First-principles data

[r²SCAN+rVV10] Ge1 O1 Zr3 (Cmcm): bulk elastic modulus = 163 GPa
[r²SCAN+rVV10] Pb15MnS48 (P1): bulk elastic modulus = 20 GPa
[r²SCAN] Al1 U2 (C2/m): bulk elastic modulus = 87 GPa
[r²SCAN+rVV10] MoAl31Bi16P16 (C2): bulk elastic modulus = 65 GPa
[r²SCAN] Cu1 S1 Sm2 (Cmcm): bulk elastic modulus = 79 GPa
[r²SCAN+rVV10] ZnCN₂ (zinc cyanamide) (R-3m): bulk elastic modulus = 129 GPa
[r²SCAN] Sc6Ir2O (P21/c): bulk elastic modulus = 96 GPa
[r²SCAN] CaCu3Mn2Ru2O12 (Pn-3): bulk elastic modulus = 212 GPa
[GGA-PBEsol] C4 Ta3 Ti1 (Pm-3m): bulk elastic modulus = 328 GPa
[r²SCAN] RaNb2O6 (P21/c): bulk elastic modulus = 101 GPa
[r²SCAN] Mn2 Si2 Tb1 (I4/mmm): bulk elastic modulus = 84 GPa
[r²SCAN] Cu2 Ta1 (P6/mmm): bulk elastic modulus = 192 GPa
[r²SCAN] C1 Nb1 Zr1 (Pnma): bulk elastic modulus = 178 GPa
[r²SCAN] Cu1 Ni1 Zr2 (P2₁/m): bulk elastic modulus = 131 GPa
[r²SCAN] Be1 Fe1 Nb1 (Imma): bulk elastic modulus = 166 GPa
[r²SCAN+rVV10] GaSb (gallium antimonide) (I4/mmm): bulk elastic modulus = 64 GPa; vs measured: GaSb (6-coordinate): bulk modulus = 58.8 GPa (high-pressure phase)
[r²SCAN+rVV10] ordered CdGeSb₀.₅As₁.₅ (C2): bulk elastic modulus = 59 GPa
[r²SCAN] MnNb3O6 (C2/m): bulk elastic modulus = 194 GPa
[r²SCAN+U+rVV10] CrVO4-type vanadium(III) phosphate (Cmcm): bulk elastic modulus = 123 GPa
[r²SCAN] TaGe (P213): bulk elastic modulus = 188 GPa
[r²SCAN] S3 Sb1 Tl3 (R3m): bulk elastic modulus = 18 GPa
[r²SCAN+rVV10] Ca2 Ir1 La1 (Cmcm): bulk elastic modulus = 31 GPa
[r²SCAN+rVV10] gittinsite (CaZrSi₂O₇): bulk elastic modulus = 148 GPa
[r²SCAN] Co7 Pt1 (Fm-3m): bulk elastic modulus = 209 GPa